Simulation summary

Compound	System	Method	Shortest bond from adsorbate N to surface Pt [Å]	Largest change in N-H bond length on adsorption [Å]
NH3 on the 0.25 ML fcc-O (2×2) precovered Pt(111) surface	adsorbed without dissociation, 0.94/nm²	r2SCAN+rVV10	2.12	0.004